Formula & System & Method & Remark & C_Q (e²qQ/h) of ¹⁷O [MHz] & η$_Q$ \\
\hline
amorphous InGaZnO4 & O atom (bonded to 1 In, 2 Ga and 1 Zn; 3.62 Å from the defect) at interstitial H (charge +1; as a hydroxyl; nearest metals Ga at 2.3 Å, Zn at 2.6 Å, In at 2.8 Å, In at 2.9 Å and In at 3.0 Å) & r2SCAN meta-GGA & such values missed their lab check; a learned potential made the glass; includes a lasting rearrangement of the glass; the sign means little, as η is near 1 & 2.57 & 0.90 \\